{"formula": "the aqueous equilibrium [Ti(C6H7O7)(OH)(H2O)3]²⁺ ⇌ [Ti(C6H6O7)(OH)(H2O)2]⁺ + H2O + H⁺", "case": "ligand, in any protonation state: citrate", "xc": "r²SCAN-D4/SMD//B3LYP-D4 with 12 explicit outer waters", "remark": "the same calculation in ωB97M-V/SMD missed its lab check; the method's mean absolute error on like measurements is 2.6 log units", "acid dissociation exponent at 25 °C": -6.1}
{"formula": "hexagonal La₂O₃", "case": "Cu dopant on a La site, spin magnetic moments of 0 and 1 μB in charge states 0 and -1, respectively", "xc": "HSE", "remark": "it has rearranged away from the named sites; the host also self-traps holes; such barriers missed their lab check, and real ones can be far lower", "classical barrier for hole capture at charge state -1 (configuration-coordinate diagram) [eV]": 0.02, "hole capture barrier from Marcus theory (initial charge state -1) [eV]": 0.01}
{"formula": "orthorhombic Hf₀.₅Zr₀.₅O₂(100)/amorphous SiO₂ stack", "case": "O atom (bonded to 1 Si at 1.61 Å, 1 Zr at 2.17 Å and 1 Hf at 2.49 Å; 2.9 Å from the defect's centre; 0.2 Å into the amorphous SiO2 from the interface) at an O vacancy with added Cl (charge 0; spin moment 1 μB; 0.6 Å into the orthorhombic Hf0.5Zr0.5O2 from the interface) in a stack", "xc": "HSE", "remark": "one small model of the interface; the alloy is an ordered stand-in", "q_O (IAO, ground state) [e]": -0.88}
{"formula": "surface reaction SiCH₃(ads) → CH₃(ads) + Si(ads) on Ti₅Si₃(0001) with mixed Si/Ti termination", "xc": "rev-vdW-DF2", "remark": "not checked against measurements; the program warned about an electronic state", "reaction energy for separately adsorbed reactants and products [eV]": -0.57}
{"formula": "β-N₄Si₃", "case": "complex of a Mg dopant on a Si site and a Si antisite on the N site, 3-fold Si-coordinated N site, mean distance 1.74 Å, total magnetic moment 0 μB for q = -1 and 1 μB for q = -2, metastable configuration for q = -1", "xc": "DD-r²SCAN", "ΔQ (-1/-2) [amu^½ Å]": 3.27, "peak atomic displacement for the -1/-2 charge-state pair [angstrom]": 0.48}
{"formula": "SiF₃-SiF₃ as a silicon cluster model, Si-Si bond oxidized by H₂O₂(aq)", "case": "stepwise oxidation mechanism, 3 additional explicit waters, etchant concentration 1 mol/L", "xc": "ωB97M-V/SMD//B3LYP-D4", "remark": "this method missed its lab check", "ΔG of the reactant complex vs. separated reactants (25 °C) [kJ mol⁻¹]": -1.0, "ΔG(INT1, adduct) at 25 °C relative to separated reactants [kJ mol⁻¹]": 4.6, "G_rel of intermediate 2 (adduct, 25 °C, reference: reactants at infinite separation) [kJ mol⁻¹]": -16.9, "free energy of the H-transfer transition state TS3 relative to the isolated reactants at 25 °C [kJ mol⁻¹]": -10.1, "ΔG(INT3, adduct) vs. separated reactants at 25 °C [kJ mol⁻¹]": -15.4, "ΔG of adduct intermediate IM4 with respect to the separate reactants at 25 °C [kJ mol⁻¹]": -11.3}
{"formula": "amorphous In-Zn oxide (In:Zn = 1:2)", "case": "O atom (bonded to 4 Zn; 2.93 Å from the defect) at an O vacancy holding one H (charge +1; as H on metal; the missing O was bonded to 2 In and 2 Zn; nearest metals Zn at 1.9 Å, In at 2.3 Å, Zn at 2.6 Å, In at 2.7 Å and Zn at 3.1 Å)", "xc": "HSE06 on r²SCAN geometries", "remark": "such values missed their lab check; a learned potential made the glass", "C_Q (e²qQ/h) of ¹⁷O [MHz]": -3.75}
{"formula": "gaseous RuO3", "case": "name: ruthenium trioxide", "xc": "binary-encounter-Bethe (BEB) theory on G0W0 levels//ωB97X-D3(BJ)", "remark": "not checked against measurements", "total electron-impact ionization cross section Q_ion(100 eV) [Å²]": 8.84, "total electron-impact ionization cross section Q_ion(200 eV) [Å²]": 7.71, "total electron-impact ionization cross section Q_ion(500 eV) [Å²]": 4.90, "total electron-impact ionization cross section Q_ion(1000 eV) [Å²]": 3.07}
{"formula": "the gas-phase dissociation WCl5(NiPr2)⁻ → WCl4(NiPr2)⁻ + Cl", "xc": "ωB97M-V//ωB97X-D3(BJ)", "remark": "not checked against measurements; far from the other functionals", "0 K dissociation energy [eV]": 2.72}
{"formula": "monoclinic O₂Zr", "sg": "P2₁/c", "case": "complex of a Ca dopant on a Zr site and a Ta dopant on a Zr site, charge -2, spin 1/2, about C1 symmetry, nucleus: Zr with 7 O at 2.06 to 2.27 Å, 3.43 Å from the atom with the most spin", "xc": "PBEsol on HSE06 geometries", "remark": "hardly checked against measurements for such a metal; the isotropic part lacks core polarization", "⁹¹Zr dipolar hyperfine term T (A∥ = a_iso + 2T) [MHz]": 0.74}
{"formula": "gallium zinc oxide (amorphous, 1 Ga per 1 Zn)", "case": "O atom (bonded to 2 Ga and 1 Zn; 3.05 Å from the defect) at an O vacancy holding one H (charge +1; as H on metal; the missing O was bonded to 3 Ga; nearest metals Ga at 1.9 Å, Ga at 2.4 Å, Ga at 2.8 Å, Zn at 2.9 Å and Zn at 3.4 Å)", "xc": "HSE06 on r²SCAN geometries", "remark": "such values missed their lab check; a learned potential made the glass", "C_Q (e²qQ/h) of ¹⁷O [MHz]": 6.06}
{"formula": "MgO in the rock-salt structure with Be occupying 8 of the 16 Mg sites in the cell", "case": "lowest-energy configuration found, relaxed to zero stress, space group I41/a", "xc": "GGA-PBEsol", "remark": "not checked against measurements; the rock-salt cell is probably only metastable; the rock-salt cell is far from its ideal form", "calculated E_gap [eV]": 4.7}